Simulation summary

Ge-capped Si(001)-(2×1) surface, otherwise clean, reaction CH2CH(CH3)2* → H* + CH2C(CH3)2(g) (β-hydride elimination; the group's β H atom goes to a surface Ge atom that is two bonds from its site) at the two atoms of one dimer (Ge-CH2CH(CH3)2 and Ge-H), simulation box cross-sectional area: 2.36 nm2; r2SCAN+rVV10 (remark: a state with two lone dangling bonds may have a lower, spin-polarized form); length of the new H-Ge bond in the product: 1.54 Å